Simulation summary

gaseous Se(OH)(OiPr), name: hydroxo(isopropoxo)selenium by B2GP-PLYP-D3(BJ)//ωB97X-D3(BJ) (remark: not checked against measurements) => vertical IE 8.63 eV, adiabatic electron affinity Eea 0.79 eV, vertical detachment energy of the anion 2.89 eV
gaseous MoCl(PMe3), name: chloro(trimethylphosphine)molybdenum by CCSD(T)//ωB97X-D3(BJ) (remark: not checked against measurements) => vertical IE 7.31 eV, adiabatic ionisation energy 6.57 eV, adiabatic electron affinity Eea 0.48 eV, vertical detachment energy of the anion 0.52 eV
gaseous TaCl4(NH2), name: amidotetrachlorotantalum by r2SCAN-D4//ωB97X-D3(BJ) (remark: not checked against measurements) => vertical IE 10.21 eV, adiabatic ionisation energy 9.29 eV, vertical EA 1.74 eV, adiabatic electron affinity Eea 1.98 eV, vertical detachment energy of the anion 2.24 eV
gaseous GeMe(OMe)2, name: dimethoxo(methyl)germanium by r2SCAN-D4//ωB97X-D3(BJ) (remark: not checked against measurements) => vertical IE 7.73 eV, adiabatic ionisation energy 6.67 eV, vertical EA 1.05 eV, adiabatic electron affinity Eea 1.88 eV, vertical detachment energy of the anion 2.47 eV
gaseous MeCH=NH, name: ethanimine by PBE0-D3(BJ)//ωB97X-D3(BJ) => vertical IE 10.06 eV, adiabatic ionisation energy 9.25 eV
gaseous SnH2(py), name: dihydrido(pyridine)tin by B2GP-PLYP-D3(BJ)//ωB97X-D3(BJ) (remark: not checked against measurements) => vertical IE 7.37 eV, adiabatic ionisation energy 6.80 eV, vertical EA 0.13 eV, adiabatic electron affinity Eea 0.51 eV, vertical detachment energy of the anion 0.73 eV
gaseous Al(hfac), name: (hexafluoroacetylacetonato)aluminium by B2GP-PLYP-D3(BJ)//ωB97X-D3(BJ) (remark: not checked against measurements) => vertical IE 8.29 eV, adiabatic ionisation energy 7.71 eV, vertical EA 1.62 eV, adiabatic electron affinity Eea 2.19 eV, vertical detachment energy of the anion 2.66 eV
gaseous GaCl2(dmp), name: dichloro(3-dimethylaminopropyl)gallium by r2SCAN-D4//ωB97X-D3(BJ) (remark: not checked against measurements) => vertical IE 8.97 eV, adiabatic ionisation energy 8.27 eV, adiabatic EA with rearrangement of the anion 0.23 eV, VDE of the anion after isomerisation 2.37 eV
gaseous Si(GeH3)(OMe)3, name: (germyl)trimethoxysilane by B2GP-PLYP-D3(BJ)//ωB97X-D3(BJ) (remark: not checked against measurements) => vertical IE 9.60 eV, adiabatic ionisation energy 8.42 eV
gaseous MoO2Br, name: bromodioxomolybdenum by B2GP-PLYP-D3(BJ)//ωB97X-D3(BJ) (remark: not checked against measurements) => vertical IE 9.10 eV, adiabatic ionisation energy 8.91 eV, vertical EA 1.92 eV
gaseous SiBr(OMe)2, name: bromodimethoxosilicon by CCSD(T)//ωB97X-D3(BJ) (remark: not checked against measurements) => vertical IE 8.02 eV, adiabatic ionisation energy 6.58 eV, vertical EA 1.14 eV, adiabatic electron affinity Eea 2.22 eV, vertical detachment energy of the anion 3.15 eV
gaseous MnCp, name: (cyclopentadienyl)manganese by PBE0-D3(BJ)//ωB97X-D3(BJ) => vertical IE 6.90 eV, adiabatic ionisation energy 6.72 eV
gaseous MoBr2(CO)2, name: dibromodicarbonylmolybdenum by B2GP-PLYP-D3(BJ)//ωB97X-D3(BJ) (remark: not checked against measurements) => vertical IE 8.39 eV, adiabatic ionisation energy 8.19 eV, vertical EA 2.67 eV, adiabatic electron affinity Eea 3.12 eV, vertical detachment energy of the anion 3.42 eV
gaseous Mo(CO)5(PH3), name: pentacarbonyl(phosphine)molybdenum by ωB97M-V//ωB97X-D3(BJ) (remark: not checked against measurements) => vertical IE 7.86 eV, vertical EA 0.02 eV
gaseous Ru(chd)(CO)2, name: dicarbonyl(1,3-cyclohexadiene)ruthenium by B2GP-PLYP-D3(BJ)//ωB97X-D3(BJ) (remark: not checked against measurements) => vertical IE 8.13 eV, adiabatic ionisation energy 7.22 eV, vertical EA 0.91 eV, adiabatic electron affinity Eea 1.21 eV, vertical detachment energy of the anion 1.41 eV
gaseous tBuCHO, name: 2,2-dimethylpropanal by r2SCAN-D4//ωB97X-D3(BJ) (remark: this method's mean absolute error is over its lab check's limit) => vertical IE 9.31 eV
gaseous ReI4, name: rhenium tetraiodide by CCSD(T)//ωB97X-D3(BJ) (remark: not checked against measurements) => vertical IE 7.49 eV, adiabatic ionisation energy 7.35 eV, adiabatic electron affinity Eea 3.43 eV
gaseous InBr3(OMe2), name: tribromo(dimethyl ether)indium by PBE0-D3(BJ)//ωB97X-D3(BJ) (remark: not checked against measurements) => vertical IE 9.76 eV, adiabatic ionisation energy 9.25 eV, vertical EA 0.51 eV, AEA to a weakly bound anionic complex of fragments 1.77 eV, E(neutral) − E(anion) at the optimised anion geometry (weakly bound fragments) 3.45 eV
gaseous CoBr, name: cobalt monobromide by ωB97M-V//ωB97X-D3(BJ) (remark: not checked against measurements; not a one-electron transition, so may not be a spectrum's first strong band) => vertical IE 8.67 eV
gaseous SiMe2(tBu), name: (tert-butyl)dimethylsilicon by B2GP-PLYP-D3(BJ)//ωB97X-D3(BJ) (remark: not checked against measurements) => vertical IE 7.03 eV, adiabatic ionisation energy 6.02 eV, vertical EA 0.30 eV, vertical detachment energy of the anion 1.42 eV
gaseous LaMe, name: methyllanthanum by PBE0-D3(BJ)//ωB97X-D3(BJ) (remark: not checked against measurements; not a one-electron transition, so may not be a spectrum's first strong band) => vertical IE 5.41 eV
gaseous TaF5(NH3), name: amminepentafluorotantalum by B2GP-PLYP-D3(BJ)//ωB97X-D3(BJ) (remark: not checked against measurements) => vertical IE 13.64 eV, first adiabatic ionization energy (cation fragmented but still loosely held together) 10.67 eV, adiabatic electron affinity Eea 0.30 eV, vertical detachment energy of the anion 1.12 eV
gaseous SeF4, name: selenium tetrafluoride by r2SCAN-D4//ωB97X-D3(BJ) (remark: not checked against measurements) => vertical IE 12.71 eV, adiabatic ionisation energy 12.15 eV, vertical EA 0.49 eV, vertical detachment energy of the anion 4.16 eV
gaseous InMe(NH3), name: ammine(methyl)indium by B2GP-PLYP-D3(BJ)//ωB97X-D3(BJ) (remark: not checked against measurements) => vertical IE 6.79 eV, adiabatic ionisation energy 6.55 eV